{"compound": "cubic diindium trioxide", "system": "zirconium atom occupying an indium lattice site next to a nitrogen atom occupying an oxygen lattice site, charge 0, on the In site with 6 O at 2.13 to 2.23 Å, atom: N with 1 Zr at 2.07 Å and 3 In at 2.13 to 2.21 Å, part of the defect", "method": "HSE06 ΔSCF on r2SCAN geometries", "remark": "such values missed their lab check", "N 1s XPS chemical shift vs. N on the O site (q = -1) [eV]": 0.45}
{"compound": "monoclinic (P21/c) Hf0.5Zr0.5O2 with Ti on 6.25% of the cation sites", "system": "clamped to the polar phase's (001) plane at +1% biaxial strain, in its own lowest orientation, one quasi-random Hf15Zr15Ti2O64 cell", "method": "PBEsol", "remark": "not checked against measurements", "mean static dielectric constant at fixed strain": 21.4, "static permittivity normal to the film at fixed strain, with its long axis along the film's normal and its twofold axis in the film's plane": 17.3, "direction-averaged optical permittivity": 5.29, "lowest principal static dielectric constant at constant strain": 16.9, "intermediate principal static dielectric constant at constant strain": 23.3, "largest principal static dielectric constant at fixed strain": 24.1}
{"compound": "aqueous oxidation of the Si-H bond of Si(SiH3)(NH2)(OH)-H (a cluster model of silicon with nitrogen) by HO2⁻", "system": "3 further explicit waters, etchant at 1 mol/L, multistep oxidation", "method": "PBE0-D3(BJ)/SMD//B3LYP-D4", "remark": "this method missed its lab check; probably overstates the barrier, as another protonated group would leave first", "Gibbs free energy of activation ΔG‡ at 25 °C for the greatest climb from the reactants or any previously reached minimum (whether or not on the path) [kJ mol⁻¹]": 42.4, "log10 of the reaction rate per bond in 1/s from the Eyring equation at 25 °C with 1 M etchant": 5.4}
{"compound": "clean Cu(111) surface", "system": "bis(cyclopentadienyl)ruthenium adsorbed, 0.88 nm² cell", "method": "r2SCAN+rVV10", "closest approach of the molecule's C to any surface Cu atom [Å]": 2.85, "net charge of the adsorbed molecule by Bader charge analysis [e]": 0.02}